Simulation summary

LiZrPtGa (F-43m), +3% biaxial strain in the (001) plane; SCAN+rVV10; volume: 16 Å³/atom